Simulation summary

Sc4Ru2GaSn [R-3m] by r²SCAN -> DOS within ~0.4 eV of E_F 0.479 states/eV per atom
LaCeCoNiN [Imma] by PBEsol -> DOS within ~0.4 eV of E_F 1.977 states/eV per atom, spin polarization near E_F 25.21 %, maximum site-projected spin moment 0.352 Bohr magnetons, energy of mixing ΔE_mix (reference states: La₂CoNiN and Ce₂CoNiN, both in space group P4/mmm) 19.41 meV per atom
BaPd2PAs [I4/mmm], neutral As vacancy, 30-atom cell by r²SCAN -> DOS within ~0.4 eV of E_F 0.357 states/eV per atom
Y₂Pt₉Sb [P4/mmm], substitutional Lu impurity at the Y site, 1 out of 4 by TM -> DOS within ~0.4 eV of E_F 0.508 states/eV per atom